Calculated properties

the reaction SiH2I2* → SiH2I* + I* on Co/Si-terminated CoSi(100) precovered with 5.1 I per nm², 1.17 nm² cell by RPBE//rev-vdW-DF2 (remark: the layer rearranges into a higher form than its reference, and a lower one may exist; the search may have missed a lower arrangement of the layer; only an estimate, as no saddle converged) → reverse activation barrier from the separately adsorbed products 0.37 eV